Calculated properties

| Formula | System | Functional | Remark | Pd 3d5/2 core-level binding energy relative to EF (calibrated against one experimental peak) [eV] | XPS chemical shift of Pd 3d5/2 from the substrate component [eV] |
|---|---|---|---|---|---|
| bare Pd(111) | surface Pd atom (bonded to 9 Pd, and to N of the adsorbate; 0.2 Å above the adsorbate-free surface's top heavy atom) beside intact adsorbed SiMe3(NMe2), coverage 0.95 per nm² | RPBE ΔSCF on r2SCAN+rVV10 geometries | its lab check passed, but had no case like this | 335.06 | -0.03 |